Computed values

## ZnO (space group P6_3mc) doped with 8.8×10²⁰ cm⁻³ of Ge replacing 2.08% of the Zn atoms, periodically repeated neutral dopants, lattice constants fixed at the undoped r2SCAN values, no SOC
TASK on r2SCAN geometries results
remark: the same calculation in HSE06 missed its lab check
optical effective mass along c (undoped host with as many electrons in rigid bands): 0.491 m_e
optical effective mass perpendicular to c (undoped host with as many electrons in rigid bands): 0.513 m_e

## Si(111) covered by 1 ML H (one per top Si atom), etch step (*Si)SiCl3 + Cl(g) → *Si• + SiCl4(g) (Cl• breaking the last Si-Si back bond; once the site has reacted with 2 HCl), lateral cell area of 1.15 nm²
RPBE//r2SCAN+rVV10 results
remark: r2SCAN+rVV10 missed its lab check on barriers; a barrierless path may exist; its electronic state is in doubt; semilocal DFT tends to lower or remove radicals' barriers; the path was followed in a higher electronic state
activation barrier (from the adsorbed state): 0.34 eV
reverse barrier (from the adsorbed products): 3.35 eV

## oxygen vacancy with incorporated hydrogen near the interface between amorphous SiO2 and the amorphous InGaZnO4 beneath it, within non-crystalline SiO2, 0.3 Å from interface no. 1
TASK results
remark: one site in one model; shallow levels aren't counted; the passivant doesn't stay bonded at the defect; its depth differs with its charge
stable charge with the Fermi level at the VBM of amorphous InGaZnO4: 3 e
stable charge with the Fermi level at the CBM of amorphous InGaZnO4: 1 e

## reaction between neutral C6H6O2 and the [VO2(H2O)4]⁺ cation in water that yields [VO(C6H5O2)(OH)(H2O)2]⁺ and releases 2 H2O, ligand, in any protonation state: catecholate
ωB97M-V/SMD//B3LYP-D4 with no outer waters results
remark: not checked against measurements, and ωB97M-V/SMD's mean absolute error on binding constants is 8.1 log units
log10 of the equilibrium constant at 25 °C: 0.5
standard Gibbs energy of reaction at 25 °C: -2.7 kJ/mol